Computed values

Within LDA, La3Cu in Imm2 is found to have a calculated electronic band gap of 0.00 eV.
intermetallic TiAg in Pm-3m, no. 221 was studied in WC, where its near-Fermi-level density of states (DOS, window half-width ≈ 0.2 eV) equals 0.939 states/eV per atom, its ⟨v_F⟩ equals 2.837 10⁵ m/s, its degree of spin polarisation around E_F equals 0.56 % and its maximum spin magnetic moment on a single atom equals 0.602 Bohr magnetons.
C2F6Hg2O6Se2 in P-1, no. 2 (under 1.5 GPa pressure) was studied in HSE06+BSE, where its E_B of the lowest-lying direct exciton equals 1.108 eV, its first bright exciton energy E_X equals 3.219 eV and its index of refraction at 589 nm (excitons included) equals 1.963.
Hf2Pt2Co2ZnGa in P-4m2, no. 115 (under 6 GPa pressure) was studied in vdW-DF2, where its calculated electronic band gap equals 0.00 eV.
TlRbSn2O3 (thallium rubidium tin oxide) in R-3m, no. 166 was studied in PBEsol, where its mean atomic volume equals 22.0 Å3/atom.
BaSrMgLaTe4 in P2/m, no. 10 was studied in HSE06, where its formation energy per atom equals -1.62 eV per atom.
Within HSE06+D3, In3Se2S in P3m1, no. 156 (under 6 GPa pressure) is found to have a volumetric change of -14.28 %.
Zn2Cd2SSe2Te in Amm2 was studied in PBEsol, where its formation energy per atom equals -0.54 eV per atom.
Co in P4132, no. 213 (biaxially strained by -1.2% in the (001) plane) was studied in EAM (force field), where its strain energy per atom equals 2.321 meV atom⁻¹ and its direction-averaged in-plane stress σ_ip (positive for tension) equals -2.765 GPa.
intermetallic Ti2NiZn5 in I4/mmm, no. 139 (biaxially strained by +0.5% in the (110) plane) was studied in r2SCAN+rVV10, where its near-Fermi-level density of states (DOS, window half-width ≈ 0.2 eV) equals 0.649 states/eV per atom, its strain energy per atom equals 0.263 meV atom⁻¹ and its direction-averaged in-plane stress σ_ip (positive for tension) equals 0.573 GPa.
intermetallic Lu4FeCd3 in P4/mmm, no. 123 was studied in PET-OMat-S (machine-learned potential) (remark: doubtful: it relaxed to a cell whose proportions differ from the given one's by over 8%), where its C44 equals 29.48 GPa, its Poisson's ratio from the Hill-averaged bulk and shear moduli equals 0.307, its v_L (polycrystal) equals 3.054 km s⁻¹, its polycrystalline transverse sound velocity equals 1.611 km s⁻¹ and its elastic Debye temperature θ_D equals 188.7 K.
Within PBEsol, Rb2MnI6 in Fm-3m is found to have a bulk modulus B_0 of 13 GPa.
intermetallic NbNi2Fe in P4/mmm, no. 123 was studied in MS1 (remark: doubtful: it includes the strain energy of another functional's geometry), where its formation energy per atom equals -0.03 eV per atom.
Within r2SCAN, ScCoBC in Pmc21 is found to have a formation energy per atom of -0.39 eV per atom.
wolframite-type NiMoO4 in P2/c, no. 13 was studied in r2SCAN, where its absorption edge at α = 10 μm⁻¹ equals 2.375 eV, its reflectivity R(λ = 589 nm) equals 28.82 %, its refractive index at 589 nm equals 3.298, its k (589 nm) equals 0.243, its refractive index at 193 nm equals 1.936 and its k (193 nm) equals 1.281.
Within BEEF-vdW, MgAg2GeSe4 in Ama2 (remark: doubtful: it includes the strain energy of another functional's geometry) is found to have a formation energy per atom of -0.35 eV per atom.